Simulation summary

| Compound | Space group | Theory | Mean density of states in a window of roughly ±0.4 eV centred on E_F [states/eV per atom] |
|---|---|---|---|
| BiSn2Au4Sb | F222 | DFT-LDA | 0.449 |